indium (No. 229)
functional: rSCAN
DOS within ~0.2 eV of EF: 0.443 states/eV per atom
mean magnitude of the group velocity on the Fermi surface: 15.95 10⁵ m/s